formula	symmetry	theory	DOS within ~0.4 eV of EF [states/eV per atom]
HfTa₂Nb₃C₆	Cm, no. 8	RPBE	0.319